Task: estimate the PET-OMat-S+D3(BJ) (machine-learned potential) result for Cu_i^{0} in Zn3SSe2 (space group P3m1) (24-atom supercell, referenced to the pure elements).
Answer: formation enthalpy 2.17 eV

Q: What does r2SCAN give for ScInN2 (scandium indium nitride) (space group Cm)?
A: The mean In–neighbor distance (6 nearest neighbors) is 2.321 Å.

Q: What does r2SCAN give for Li4ClF3 (space group Pm-3m)?
A: The relative permittivity εr (electronic contribution, averaged over directions) is 2.232, the zero-frequency electronic refractive index (directional average) is 1.494 and the signed birefringence (nε − nω) is 0.000.

Q: What does PBEsol give for zinc germanium nitride (space group P21/c)?
A: The calculated band-gap energy is 1.64 eV.
Experiment gives ZnGeN2 (Pna21) a band gap of 3.2 eV.

Q: What does PBE give for the FeSi-type chromium monosilicide(001) surface (4.6 Å thin film) (remark: doubtful)?
A: The density of states within about 0.2 eV of the Fermi energy is 0.633 states/eV per atom.

Task: estimate the PBE result for As_i^{0} in Ga3AlPAs3 (space group Amm2) (32-site supercell) (remark: doubtful).
Answer: total spin moment per cell 0.333 μB and maximum site-projected spin moment 0.055 μB

Task: estimate the PBEsol result for TeSO6 (space group R-3).
Answer: calculated widest gap in the density of states around EF 1.359 eV and calculated occupied-unoccupied gap 1.359 eV

Q: What does rVV10 give for Sn2Pb5GeTe2Se6 (space group Cm)?
A: The directionally averaged hole effective mass (harmonic mean) is 0.387 m_e.

Task: estimate the LDA result for a (10-10) slab of indium nitride (thickness ~12 Å, Al replacing the outermost In atoms).
Answer: IP 5.53 eV

Task: estimate the LDA result for V_Au^{0} (next to 3 Ag, 6 Au and 2 In) in intermetallic Au3AgIn (space group P3m1) (30-atom supercell, referenced to the pure elements).
Answer: formation enthalpy 0.31 eV

Task: estimate the PBE result for GeSiN2 (space group I-42d).
Answer: density ρ 4.329 g/cm^3, mean nearest-neighbour (NN) spacing 1.915 Å, unit-cell edge length a 5.075 Å, c lattice constant 7.670 Å and mean Ge–neighbor distance (4 nearest neighbors) 2.405 Å

Task: estimate the rev-vdW-DF2 result for TaMoS2Se2 (space group Pm) (remark: doubtful: it includes the strain energy of another functional's geometry).
Answer: ΔHf -0.91 eV/atom